Within r²SCAN+rVV10, the hexagonal WN (10-12)/defect chalcopyrite ZnIn2Se4 (100) interface, coincidence cell 2 is found to have a shortest distance across of 2.50 Å and an interface dipole of -1.27 eV.

Within r²SCAN+rVV10, P-3m1 ZrTe2(0001) on Fm-3m Cs2TeCl6(110) is found to have a shortest distance across of 3.45 Å and an interface dipole of 0.00951 eV.